Crystal & Case & Method & Remark & Mean effective coordination number of Al & Mean bond length of Al [Å] & Mean Bader charge of Al [e] & Shortest distance from Al to H [Å] & Mean change in the bond vectors far from the dopants [Å] \\
\hline
slab model of the tetragonal HfO₂ (101) surface (P42/nmc, free-standing, 6 cation layers) & indexed on a 3.6 × 3.6 × 5.2 Å cell, with 2 H2O taken up on each face, doped with 1 Al for Hf and 1 interstitial H per 45 Å² cell, dopants in the second cation layer at the face with the lower vacuum level before doping & r2SCAN+rVV10 & not checked against measurements; the doped film is only metastable & 5.8 & 1.929 & 2.52 & 2.28 & 0.11 \\